Simulation summary

| Formula | Case | Functional | Remark | Solution energy (taking up β-Ga2O3 and giving off monoclinic ZrO2) [eV per Ga] | Change on doping in the vacuum-level step (face near the dopants minus far face) [eV] |
|---|---|---|---|---|---|
| freestanding ($\bar{1}$11)-oriented monoclinic ZrO$_{2}$ (P21/c) thin film with a thickness of 6 cation layers | gallium doping in the outermost cation plane, 2 Ga in place of Zr plus 1 O vacancy per 44 Å², bare surfaces | PBEsol on r²SCAN+rVV10 geometries | not checked against measurements | 0.515 | 0.25 |